amorphous In-Ga oxide (In:Ga = 1:2), In atom (neighbours O at 2.12, 2.12, 2.15, 2.20, 2.23 and 2.38 Å; nearest metal Ga at 3.07 Å; 2.59 Å from the defect) at interstitial H (charge +1; as a hydroxyl; nearest metals Ga at 2.4 Å, Ga at 2.5 Å, In at 2.6 Å, Ga at 2.9 Å and In at 3.3 Å) by r²SCAN (remark: such values missed their lab check, which had only other elements; a learned potential made the glass; includes a lasting rearrangement of the glass) => C_Q(¹¹⁵In) 178 MHz, EFG tensor asymmetry 0.71
the reaction TaH2(NH3)Cp2* → TaH(NH3)Cp2* + H* on N-terminated ε-TaN(10-11) by r2SCAN+rVV10//rev-vdW-DF2 (remark: the same calculation in rev-vdW-DF2 missed its lab check; an adsorbate's ring lies on the surface, and has nearly left its metal) => ETS − EIS, with the adsorbed reactant as initial state 0.59 eV
gas-phase formation of PH₂SiCl₃ and HCl from SiCl₄ and PH₃ by protonolysis by ωB97M-V//ωB97X-D3(BJ) (remark: this method missed its lab check on activation energies) => enthalpy of activation at 298 K (singlet pathway, from separated reactants) 184.0 kJ/mol
amorphous multicomponent oxide with In, Ga and Zn cations in a mole ratio of 3:1:1, O atom (bonded to 3 In and 1 Ga at 1.94 to 2.41 Å), defect-free, quenched sample 8 by r2SCAN with semicore states (remark: such values missed their lab check; a learned potential made the glass; the sign means little, as η is near 1) => ¹⁷O quadrupolar coupling constant C_Q 1.77 MHz